First-principles data

crystal	space group	system	functional	mean outward relaxation of the nearest neighbours around the defect [Å]	max. displacement of host atoms [Å]
V2WFe	Fm-3m	neutral W-on-Fe antisite, 32-atom cell	DFT (r2SCAN)	0.032	0.032
HfTiCN	Pmm2, orthorhombic	neutral Ti antisite on the Hf site (next to 2 C and 4 N), 32 atoms per supercell	DFT (r2SCAN)	-0.033	0.043
Ni2InBiO6	R3, rhombohedral	neutral Ni vacancy (site 1 of 2), 40 atoms per supercell	DFT (r2SCAN)	0.139	0.511
Si5C	P2/m, monoclinic	neutral Si vacancy (site 3 of 5), 24 atoms per supercell	DFT (r2SCAN)	-0.393	1.090
ZnAg3Sc2Mg2	P-4m2, tetragonal	neutral Ag antisite on the Sc site, 32 atoms per supercell	DFT (r2SCAN)	-0.018	0.045
Al2RhRu	Fm-3m, cubic	neutral Al antisite on the Rh site, 32 atoms per supercell	DFT (r2SCAN)	0.092	0.092
RhFe7	Im-3m, cubic	neutral Fe vacancy (next to 6 Fe and 2 Rh), 32 atoms per supercell	DFT (r2SCAN)	-0.093	0.104
Sn2Pt3S3Se7	P3m1	neutral Se vacancy (site 3 of 7), 45-atom cell	r2SCAN+rVV10	-0.011	0.688